According to RPBE on rescaled PBEsol geometries, the B step (close-packed, with a triangular microfacet) on the (111) surface of NiSi2 (fluorite structure, unreconstructed, terrace ending in a whole Si-Ni-Si layer, one layer high, from the vicinal (553) surface with terraces 14.3 Å wide, third lowest-energy edge termination in PBEsol at midway chemical potentials, whose least coordinated atom is Si with 4 neighbours, with 1 more Si atom per period than the crystal and its terraces would have) (remark: the same calculation in r2SCAN+rVV10 missed its lab check) has a step formation energy per period at chemical potentials midway between the elemental limits of 859 meV, a ledge energy per unit length at the centre of the chemical potential window set by the pure elements of 221.7 meV/Å, a step energy per repeat unit under Ni-rich conditions (Δμ_Ni = 0 relative to elemental Ni) of 1093 meV and a step energy per repeat unit under Si-rich conditions (Δμ_Si = 0 relative to elemental Si) of 624 meV.

According to RPBE on rescaled PBEsol geometries, the A step (close-packed, with a square microfacet) on the N-ended (111) surface of TiN in Fm-3m (unreconstructed, one layer high, from the vicinal (112) surface with terraces 6.9 Å wide, lowest-energy edge termination in PBEsol at midway chemical potentials, whose least coordinated atom is N with 3 neighbours, with 0.33 fewer N atoms per period than the crystal and its terraces would have) (remark: the same calculation in r2SCAN+rVV10 missed its lab check; the unreconstructed terrace may be unstable against steps) has a step formation energy per period at chemical potentials midway between the elemental limits of -734 meV, a ledge energy per unit length at the centre of the chemical potential window set by the pure elements of -242.6 meV/Å, a step energy per repeat unit under Ti-rich conditions (Δμ_Ti = 0 relative to elemental Ti) of -1246 meV and a step energy per repeat unit under N-rich conditions (Δμ_N = 0 relative to elemental N) of -223 meV.